First-principles data

Compound, Space group, Functional, Remark, Result
"P42/mnm SnO2(100) on P-4m2 AlInP2(100) [zincblende (110)], fit 2", -, r2SCAN+rVV10 with HSE06 band edges, -, VBM of SnO2 relative to AlInP2 -2.83 eV; CBM of SnO2 relative to AlInP2 -2.17 eV
Ti6Ge2Si, "P-62m, hexagonal", r²SCAN, -, bulk elastic modulus 142 GPa
Mg2Si(110) grown on BaSiN2(010), -, r2SCAN+rVV10, -, work of separation (WoS) 0.638 J/m²; shortest interatomic distance across the interface 2.15 Å; interfacial dipole energy 3.22 eV
MgCl2(0001) on K2HgO2(110), -, r2SCAN+rVV10 with HSE06 band edges, -, VBM of MgCl2 relative to K2HgO2 -3.93 eV; CBM of MgCl2 relative to K2HgO2 -0.212 eV
trigonal La2O3(0001) grown on ZnO(0001)A, -, r2SCAN+rVV10, -, work of separation (WoS) 2.14 J/m²; shortest interatomic distance across the interface 2.00 Å; interfacial dipole energy 0.689 eV
NiSi3P4(102) on ferroelectric orthorhombic ZrO2(110), -, r2SCAN+rVV10 with HSE06 band edges, -, VBM of NiSi3P4 relative to ZrO2 4.21 eV; CBM of NiSi3P4 relative to ZrO2 -0.379 eV
Ta2Nb10SnC4P7, "P-6m2, hexagonal", r²SCAN, -, density ρ 7.84 g/cm3; ΔE vs. competing phases 24 meV atom⁻¹; atomisation energy per atom 6.63 eV atom⁻¹; Fermi-level density of states 0.31 per eV per atom
InAs/In0.3125Al0.6875As0.1875Sb0.8125 on In0.875Al0.125As(001), -, HSE06+SOC, -, CBM of In0.3125Al0.6875As0.1875Sb0.8125 relative to InAs 1.32 eV; VBM of InAs relative to In0.3125Al0.6875As0.1875Sb0.8125 -0.353 eV; computed E_g(InAs) 0.308 eV; computed E_g(In0.3125Al0.6875As0.1875Sb0.8125) 1.27 eV
Te2SO7(010) on hexagonal CdSe(10-10), -, r2SCAN+rVV10 with HSE06 band edges, -, VBM of Te2SO7 relative to CdSe -3.07 eV; CBM of Te2SO7 relative to CdSe 0.301 eV
BeTe(001) covered by ErSi, -, r2SCAN with HSE06 band edges, this method failed a lab check: a barrier's change between two contacts on one III–V crystal; this method failed a lab check: a barrier's change between two nitrides or other such compounds on Si or Ge; 4f levels left out, Φ_Bn 1.37 eV; Φ_Bp 1.04 eV
I4/m Nb5Se4(100) on Fm-3m MgS(100), -, r2SCAN+rVV10, this method failed a lab check: work of separation, work of separation (WoS) 0.179 J/m²
ZnTe(110) on InP(110), -, r2SCAN+rVV10 with HSE06 band edges, -, VBM of ZnTe relative to InP 0.290 eV; CBM of ZnTe relative to InP 0.942 eV
CdCl2(0001) grown on GeSe(100), -, r2SCAN+rVV10, -, work of separation (WoS) 0.227 J/m²; shortest interatomic distance across the interface 3.39 Å; interfacial dipole energy -0.0747 eV
PtCoO2(01-12) grown on BAs(110), -, r2SCAN+rVV10, -, shortest interatomic distance across the interface 1.47 Å; interfacial dipole energy 0.379 eV
Ge(110) covered by Ca, -, r2SCAN with HSE06 band edges, -, Φ_Bn 0.561 eV; Φ_Bp 0.0918 eV
ordered Hf0.25Ti0.75N, "Cmmm, orthorhombic", r²SCAN, -, bulk elastic modulus 285 GPa